Formula & Symmetry & Case & Theory & Remark & Result \\
\hline
(100) indium(I) tetrafluoroborate surface & Pnma, No. 62 & terminated by F (out of BF) over B (out of BF) and 2 F & DFT (r2SCAN) & - & E$_{SS}$ − E$_V$ (filled surface states) 0.35 eV; direction-averaged surface stress (tensile positive) -0.2 N/m \\
iridium aluminum germanide (IrAl$_4$Ge) & I4$_1$/amd, No. 141 & (001) surface plane, terminated by 4 Al over IrGe and, on the other side, terminated by IrGe over 4 Al & DFT (r2SCAN) & - & γ$_{avg}$ 1.87 J/m^2; mean surface stress (f$_{xx}$ + f$_{yy}$)/2 (tension positive) 2.1 N/m \\
ScRh3B & Pm-3m & (110) surface, ending in ScRhB over 2 Rh & DFT (r2SCAN) & - & workfunction 3.86 eV \\
strontium zincate & Pnma, No. 62 & Zn interstitial ($\mathrm{Zn_{i}}$) & hybrid DFT (HSE06) & - & (2+/0) charge transition level above the VBM 3.11 eV; (2+/0) charge transition level below the CBM 0.73 eV \\
(100) Ag$_2$GeS$_3$ surface & Cmc2$_1$, No. 36 & terminated by AgS over GeS, from the bulk band edges & hybrid DFT (HSE06) & - & E$_{vac}$ − E$_{VBM}$ 6.21 eV \\
Sr$_{0.5}$La$_{0.5}$Pd$_2$Ge$_2$ & I4/mmm, No. 139 & random mixed crystal & DFT (r2SCAN) & - & mean first-shell distance R for La–Pd pairs 3.36 Å; mean first-shell distance R for La–Ge pairs 3.44 Å; mean first-shell distance R for Sr–Pd pairs 3.36 Å; mean first-shell distance R for Sr–Ge pairs 3.46 Å \\
nickel disilicide & Fm$\bar{3}$m, No. 225 & dilute Ga dopant & DFT (r2SCAN) & it replaces Si; with a chemical potential of -0.1 eV for the replaced atom & heat of solution with respect to the pure elemental solute -0.45 eV \\
scandium(III) iodide & R$\bar{3}$, No. 148 & self-localized electron & r2SCAN+rVV10 & - & trapping energy 0.18 eV; trap level below the conduction band edge 0.57 eV; strain energy of the distorted lattice 0.39 eV; hopping activation energy E$_a$ 0.09 eV \\